[GGA-PBEsol] CuAu-ordered AlGaAs2: volume = 22.8 Å³/atom